compound	case	functional	remark	d33,f along the film normal [pm/V]
lutetium-doped wurtzite GaN (8.33% of cation sites)	(0001) film at +3% biaxial strain, one quasi-random Ga44Lu4N48 cell, single domain	r²SCAN+rVV10	this method missed its lab check	5.38
polar orthorhombic (Pca21) Hf0.5Zr0.5O2 with Ge on 6.25% of the cation sites	(001) film at 0% biaxial strain, one quasi-random Hf15Zr15Ge2O64 cell, single domain, axis 1 the long one and 3 along the polarization as counted from fluorite	DFT-LDA	not checked against measurements	-4.50
cation-codoped polar orthorhombic Hf0.5Zr0.5O2 containing Al (6.25% of cation sites) and Ta (6.25% of cation sites)	(001) film at -2% biaxial strain, one quasi-random Hf14Zr14Al2Ta2O64 cell, single domain, axis 1 the long one and 3 along the polarization as counted from fluorite	DFT-LDA	not checked against measurements	-2.59
polar orthorhombic (Pca21) HfO2 with Si on 6.25% of the cation sites	(001) film at -3% biaxial strain, one quasi-random Hf30Si2O64 cell, single domain, axis 1 the long one and 3 along the polarization as counted from fluorite	DFT-LDA	not checked against measurements; functionals disagree widely	-0.55
lutetium-doped wurtzite AlN (16.7% of cation sites)	(0001) film at 0% biaxial strain, one quasi-random Al40Lu8N48 cell, single domain	DFT (PBEsol)	the same calculation in r2SCAN+rVV10 missed its lab check	7.26
wurtzite Al0.75Sc0.25N:Zr with 6.25% cation-site substitution and 2.08% of cation sites vacant for charge compensation	(0001) film at -3% biaxial strain, one quasi-random Al32Sc12Zr3N48 cell, single domain	DFT (PBEsol)	the same calculation in r2SCAN+rVV10 missed its lab check	8.08
zinc- and titanium-codoped wurtzite AlN, with 16.7% and 16.7% of cation sites occupied, respectively	(0001) film at -3% biaxial strain, one quasi-random Al32Zn8Ti8N48 cell, single domain	r2SCAN meta-GGA	the same calculation in r2SCAN+rVV10 missed its lab check	2.14
wurtzite AlN with Mg on 8.33% of the cation sites and Ti on 8.33% of the cation sites	(0001) film at 0% biaxial strain, one quasi-random Al40Mg4Ti4N48 cell, single domain	DFT-LDA	the same calculation in r2SCAN+rVV10 missed its lab check	6.83